{"formula": "Ge5C7", "sg": "P3m1, No. 156", "xc": "GFN1-xTB (tight binding)", "density of states within about 0.4 eV of the Fermi energy [states/eV per atom]": 0.181}
{"formula": "La4PbSb2", "sg": "I-42d", "case": "+2.4% biaxial strain in the (001) plane", "xc": "DFT (PBE)", "remark": "doubtful: the average over energy may be far from the value at the Fermi level itself, and can even change the other way", "density of states within about 0.4 eV of the Fermi energy [states/eV per atom]": 0.880}